{"compound": "Ba2Hg(BO3)2", "space_group": "C2/m, #12", "system": "(111) surface plane", "method": "r2SCAN", "E_vac − E_VBM [eV]": 5.3}
{"compound": "Ta3Ge", "space_group": "Cmcm, #63", "method": "r2SCAN", "calculated bandgap energy [eV]": 0.0, "measured": "Ta3Ge (A15 (Cr3Si type), Pm-3n): band gap = 0 eV (a metal, no gap)"}
{"compound": "V4O9", "space_group": "C2/c", "method": "r2SCAN+U with the gap of HSE06, with independent particles", "film k at 248 nm": 1.70, "film n at 248 nm": 2.96}
{"compound": "Ti2GeO6", "space_group": "Pbcn, #60", "method": "HSE06", "calculated lowest direct bandgap [eV]": 4.21}
{"compound": "Sr6Ni5O15", "space_group": "R32", "method": "r2SCAN+U", "mean linear CTE at 300 K (r2SCAN+U, full QHA) [10⁻⁶/K]": 12.5, "degree of cancellation of the positive thermal expansivity contribution by negative-γ phonon modes at T = 300 K (Hubbard-corrected r2SCAN) [%]": 0.00, "lowest eigenvalue α_min of the thermal expansion tensor (r2SCAN+U, T = 300 K) [10⁻⁶/K]": 9.1, "highest linear CTE in any direction (r2SCAN+U, 300 K) [10⁻⁶/K]": 13.0}
{"compound": "Li5Mg2AlP4", "space_group": "I-42m, #121", "method": "r2SCAN", "theoretical density [g/cm^3]": 1.90, "energy relative to the most stable decomposition products [meV atom⁻¹]": 11, "cohesive energy (E_coh) [eV per atom]": 3.24}
{"compound": "Y8AuP3S4", "space_group": "R-3m, #166", "method": "r2SCAN", "shear modulus G [GPa]": 52, "tensile modulus [GPa]": 129}
{"compound": "SrNi2Si", "space_group": "R-3m, #166", "system": "(0001) surface plane, non-spin-polarized", "method": "r2SCAN", "WF [eV]": 2.4}